Simulation summary

ωB97M-V/SMD//B3LYP-D4 gives the INT2 structure on the aqueous-phase pathway for In–O scission of In(OH)F(H2O)-OIn(OH)2(H2O) (a molecular model of In2O3) by the HF2⁻ anion (3 further explicit waters, etchant at 1 mol/L, a path on which the metal first binds the new group; at this point: with the bond whole and a new group other than water on the metal) a Wiberg index of the scissile In–O bond to the leaving group of 0.37, a charge of the central In in Knizia's intrinsic atomic orbital scheme of 1.62 e and an IAO-derived partial atomic charge on the O being displaced of -0.91 e.
ωB97M-V/SMD//B3LYP-D4 predicts that the second intermediate in the aqueous cleavage of the In-O bond of In(OH)2(H2O)-OZn(OH)(H2O)2 (a cluster model of an oxide of In, Ga, Zn or Sn, such as IGZO or ITO) by F⁻ (3 further explicit waters, etchant at 1 mol/L, a path on which the metal first binds the new group; at this point: with the bond whole and a new group other than water on the metal) has a Wiberg index of the scissile In–O bond to the leaving group of 0.18, a charge of the central In in Knizia's intrinsic atomic orbital scheme of 1.55 e, an IAO-derived partial atomic charge on the O being displaced of -0.81 e and a Wiberg bond index of the newly formed In–F bond of 0.40.
ωB97M-V/SMD//B3LYP-D4 gives the second transition state in the aqueous cleavage of the In-O bond of InF2(H2O)-OIn(OH)2(H2O) (a cluster model of In2O3) by HF with H3O⁺ (3 further explicit waters, etchant at 1 mol/L, its parts already together, a path on which the metal first binds the new group; at this point: In-O breaks) a Wiberg index of the scissile In–O bond to the leaving group of 0.11.
ωB97M-V/SMD//B3LYP-D4 predicts that the first transition state in the aqueous cleavage of the In-O bond of In(OH)2(H2O)-OZn(OH)(H2O)2 (a cluster model of an oxide of In, Ga, Zn or Sn, such as IGZO or ITO) by HCl (3 further explicit waters, etchant at 1 mol/L, its parts already together, a path on which the metal first binds the new group; at this point: In-Cl forms) has a Wiberg index of the scissile In–O bond to the leaving group of 0.39 and a Wiberg bond order (WBO) of the forming indium–chlorine bond of 0.28.